monoclinic Sc₄PSeS₂ in P2/m, No. 10, +2% (100) biaxial strain | r2SCAN | DOS within ~0.2 eV of E_F: 0.448 states/eV per atom | strain energy per atom: 7.391 meV/atom | average in-plane stress (tensile positive): 3.229 GPa